DFT results

| Crystal | Symmetry | Case | Theory | Remark | Result |
|---|---|---|---|---|---|
| β-Ga2O3:H (C2/m) with [H] = 1.6×10²¹ cm⁻³ (2.78% of the O sites) | - | charge-neutral periodic doping, site bonded to 3 gallium atoms (1 tetrahedral), cell fixed to the undoped r2SCAN lattice, dopant site symmetry m, no spin-orbit interaction | r²SCAN | the same calculation in HSE06 missed its lab check; another form is close in energy, and other methods may prefer it | theoretical doped-minus-undoped band gap difference using the host-like band edges 0.221 eV |
| trisilylamine adsorbed on fluorinated monoclinic HfO2(001), with 7.6 bridging F per nm² | - | coverage 0.95 per nm², reacted: split into Si2NH6 (on Hf) and SiH3 (on O), 1 Si-N bond opened | RPBE-D3//r2SCAN+rVV10 | not checked against measurements; one of several forms of this termination; the surface is metastable, as it has a lower form; other products may be lower | reactive adsorption energy E_ads vs. gas-phase adsorbate (more negative = stronger binding) -0.71 eV |
| tetragonal (P42/nmc) ZrO2 with Al on 6.25% of the cation sites and compensating vacancies on 1.56% of the O sites | - | stress-free, one quasi-random Zr30Al2O63 cell | r2SCAN+rVV10 | not checked against measurements | smallest of the three pseudocubic lattice parameters 5.064 Å; intermediate pseudocubic lattice parameter 5.065 Å; long-axis lattice parameter of the pseudocubic cell 5.192 Å |
| CHCN adsorbed on W(110) | - | - | r2SCAN+rVV10//rev-vdW-DF2 | the same calculation in rev-vdW-DF2 missed its lab check | formation energy referenced to gas-phase CH4, NH3 and H2 1.52 eV |
| amorphous Al2O3 with 7.2 OH/nm² | - | reaction Mo(CO)6 → Mo(CO)5* + CO at a full inhibitor layer of benzenethiol (bound by PhSH + OH* → C6H5S* + H2O; 2.7 per nm²), 1.11 nm² supercell, gas pressure 10 Pa | transition-state theory on HSE06-D3(BJ)//r2SCAN+rVV10 | not checked against measurements; an unconfirmed saddle; one patch of a glass that a learned potential made; the slab has a lower form; with estimated vibrations | base-10 logarithm of the per-site net rate in s⁻¹ at 150 °C, assuming no competing reactions -22.2; base-10 logarithm of the per-site net rate in s⁻¹ at 250 °C, assuming no competing reactions -18.0; base-10 logarithm of the per-site net rate in s⁻¹ at 350 °C, assuming no competing reactions -15.2 |
| isolated neutral C–Zr atom pair | - | lowest electronic state found, unrestricted calculation | scalar-relativistic Hartree-Fock | unlike r2SCAN's | number of unpaired electrons (nα − nβ) at r = 0.5 Å 2; number of unpaired electrons (nα − nβ) at r = 0.6 Å 2; number of unpaired electrons (nα − nβ) at r = 1.1 Å 2; number of unpaired electrons (nα − nβ) at r = 1.5 Å 2 |
| beta-Si3N4 | P63/m | C on N's site next to C on N's site, charge -1, spin 1/2, on the N site with 3 Si at a mean 1.73 Å and the N site with 3 Si at a mean 1.73 Å, about C3h symmetry, nucleus: Si with 3 N at 1.74 to 1.76 Å and 1 C at 1.78 Å, 1.78 Å from the atom with the most spin, mean of 6 alike | DD-PBE0 on HSE06 geometries | this charge is never the stable one | net unpaired spin inside the atomic Voronoi polyhedron 0.013 electrons |
| the reaction cyclo[CCCH(O)CHCH]* → CCHCHCH(C)O* on Ru(10-11) | - | - | RPBE//rev-vdW-DF2 | the saddle has no imaginary mode on a rigid slab; DFT didn't follow the whole path | barrier height from the adsorbed reactant to the transition state 0.23 eV |
| clean Mo(110) surface | - | surface Mo atom (bonded to 10 Mo, and to Se of the adsorbate; level with the adsorbate-free surface's top heavy atom; one of 3 alike) beside reacted H2Se (split into Se (on Mo) and 2 × H (on Mo)), coverage = 0.89/nm2 | r2SCAN on r2SCAN+rVV10 geometries | other products may be lower | Q_Bader of Mo (ground state) 0.13 e; Bader charge on Mo in the core-hole state, including the charge of the hole -0.32 e; CLS_max − CLS_min for Mo 3d5/2 over like atoms (initial state) 0.07 eV |
| amorphous In-Ga-Zn oxide (In:Ga:Zn = 3:1:2) | - | O atom (neighbours Zn at 1.97 Å (which has 4 O), Zn at 1.99 Å (5 O), Zn at 2.00 Å (4 O), Ga at 2.04 Å (5 O)), defect-free, quenched sample 2 | LAK ΔSCF on r2SCAN geometries | not checked against measurements; a learned potential made the glass | oxygen 1s core-level binding energy minus its mean value in the film without defects -0.63 eV |
| one Sb atom filling a monovacancy 4.6 Å beneath the Pt(111) surface | - | - | RPBE on rescaled rev-vdW-DF2 geometries | the same calculation in rev-vdW-DF2 missed its lab check on pure metals | substitutional incorporation energy (Sb source: gaseous SbH3 minus 3/2 H2, Pt sink: crystalline Pt) -1.64 eV |
| low-density non-crystalline InGaZnO4 (mass density 5.53 g/cm³) | - | O atom (neighbours Zn at 1.86 Å (which has 3 O), In at 2.03 Å (4 O), In at 2.19 Å (6 O); 2.82 Å from the defect) at an O vacancy (charge +2; the missing O was bonded to 2 In and 1 Ga; nearest metals In at 2.4 Å, In at 2.5 Å, Ga at 2.9 Å, Ga at 3.0 Å and Zn at 3.1 Å) | r2SCAN with a full core hole | such values missed their lab check; a learned potential made the glass | change in oxygen K-edge X-ray absorption onset energy from that of the same atom without the defect -1.15 eV; E_centroid(with defect) − E_centroid(without defect) for the same atom's O K-edge absorption 0.01 eV |
| BH2OC(CF3)(CHC(CF3)(O))* on Rh(211) | - | - | r2SCAN+rVV10//rev-vdW-DF2 | the same calculation in rev-vdW-DF2 missed its lab check; the slab's lower magnetic state isn't used | adsorption energy E_ads (negative = bound) -3.69 eV; formation energy against BH3(g), H2O(g), CH4(g), HF(g) and H2(g) 5.29 eV |
| the gas-phase ion-pair formation e⁻ + WH2F → WH2⁺ (rearranged) + F⁻ + e⁻ | - | - | ωB97M-V//ωB97X-D3(BJ) | not checked against measurements | thermodynamic threshold energy at 0 K 10.84 eV |
| Al_ad on Al/Li-terminated L1_2-Al3Li(110) | - | top atoms rearranged into the most stable geometry found in the bulk-terminated surface cell | r²SCAN | not checked against measurements; its lowest form is Al on Li's site plus Li adatom; this form of the face wouldn't be stable in equilibrium | hTST prefactor for jumps in the [001] direction 4.9 THz; magnitude of the imaginary frequency at the saddle point, along [001] 2.2 THz |
| the reaction CCHCH2CHCCH2CH2CHO* + O* → CCHCH2CHCCH2CH2CO* + OH* on Ir(111) | - | - | RPBE//rev-vdW-DF2 | not checked against measurements | reaction energy for separately adsorbed reactants and products -0.68 eV |